Computed values

CoTaSi in F-43m, Mo dopant on a Ta site (Mo_Ta), 1 in 8 by HSE06 (remark: doubtful: it includes the strain energy of another functional's geometry) => substitution energy 1.9 eV
A15 AlV₃, Sn dopant on an Al site (Sn_Al), 1 in 8 by PBEsol => substitution energy 0.1 eV
Sc3NiZn2 in C2/m, Fe substituting for Ni, 1 in 4 by r²SCAN+rVV10 => substitution energy 1.2 eV
UPS in P4/nmm, N dopant on a S site (N_S), 1 in 8 by LDA => substitution energy 1.0 eV
Ga₄Rh₃ in R-3m, Ir dopant on a Rh site (Ir_Rh) (14-fold site), 1 in 12 by r²SCAN => substitution energy 0.6 eV
BiAg₄Sb in F-43m, Si dopant on a Bi site (Si_Bi), 1 in 4 by mBEEF (remark: doubtful: it includes the strain energy of another functional's geometry) => substitution energy 1.0 eV
Y3InN2 in P63/mmc, Lu substituting for Y (3-fold site), 1 in 18 by r²SCAN => substitution energy -0.1 eV
AgCu2PS4 in Pmn21, Se substituting for S (site 1 of 3), 1 in 16 by mBEEF (remark: doubtful: it includes the strain energy of another functional's geometry) => substitution energy 0.4 eV
BaTiO3 in C2221, P substituting for O (site 3 of 5), 1 in 18 by PBEsol => substitution energy 6.6 eV
rhombohedral barium bismuthate in R-3, Zr dopant on a Ba site (Zr_Ba), 1 in 8 by HSE06 (remark: doubtful: it includes the strain energy of another functional's geometry) => substitution energy -1.3 eV
GaIrCa₂O₆ in C2/m, Ge dopant on a Ga site (Ge_Ga), 1 in 4 by PET-OMat-S (machine-learned potential) => substitution energy 0.2 eV
In2Ga4PAs5 in P3m1, Ge substituting for In (next to 1 As and 3 P), 1 in 8 by PBEsol (remark: doubtful) => substitution energy 0.8 eV
delafossite CuLaO₂ in R-3m, Na dopant on a La site (Na_La), 1 in 8 by SOGGA (remark: doubtful: it includes the strain energy of another functional's geometry) => substitution energy 6.8 eV
bismuth niobate in P-1, Fe dopant on a Bi site (Fe_Bi) (7-fold site), 1 in 4 by r²SCAN => substitution energy 0.6 eV
Al₈Mo₂Ti in Cm, Zr dopant on a Ti site (Zr_Ti), 1 in 5 by TM (remark: doubtful: it includes the strain energy of another functional's geometry) => substitution energy 0.2 eV
RuAl5 in I4/mcm, Pt substituting for Ru, 1 in 8 by HSE06 (remark: doubtful: it includes the strain energy of another functional's geometry) => substitution energy -1.1 eV
Tl₂CaO₄ in Cmcm, Ba dopant on a Ca site (Ba_Ca), 1 in 6 by LDA (remark: doubtful: it includes the strain energy of another functional's geometry) => substitution energy 0.9 eV
Pd₄La₂GeAs₃ in C222, P dopant on an As site (P_As) (5-fold site), 1 in 9 by SG4 (remark: doubtful: it includes the strain energy of another functional's geometry) => substitution energy -0.3 eV
Ga₃CuHf₃ in C2/m, Zr dopant on a Hf site (Zr_Hf) (9-fold site), 1 in 18 by SevenNet-0 (machine-learned potential) => substitution energy -0.2 eV
AlAg₂Ca₅ in Fmmm, Si dopant on an Al site (Si_Al), 1 in 4 by PBEsol => substitution energy -0.5 eV
Sn₂Co₃Ti₂ in R3m, Fe dopant on a Co site (Fe_Co) (site 2 of 3), 1 in 12 by r²SCAN (remark: doubtful) => substitution energy 0.5 eV
Sn₄Pb₂SSe₅ in P1, Cl dopant on a Se site (Cl_Se) (site 3 of 5), 1 in 10 by PBEsol => substitution energy -0.1 eV
WC-type ruthenium monoboride, Ag dopant on a Ru site (Ag_Ru), 1 in 18 by r²SCAN+rVV10 (remark: doubtful) => substitution energy 3.7 eV
SnAuMg₄ in R-3m, Zn dopant on a Mg site (Zn_Mg) (10-fold site), 1 in 16 by LDA (remark: doubtful: it includes the strain energy of another functional's geometry) => substitution energy 0.7 eV